| Crystal | Space group | Functional | Remark | Highest phonon wavenumber at q = 0 (without LO–TO splitting) [cm^-1] |
|---|---|---|---|---|
| Ga4Al3N7 | R3m | PET-MAD-S 1.6 (machine-learned potential) | without LO-TO splitting | 814 |